When SrMnCl4 (P2/m) (spins 120° spiral) is calculated with rev-vdW-DF2, the calculated band gap is 1.97 eV.
When ZnSnSCl2 (Cmcm) (-0.8% uniaxial strain along [001]) is calculated with HSE06 hybrid DFT, the calculated band gap is 3.09 eV.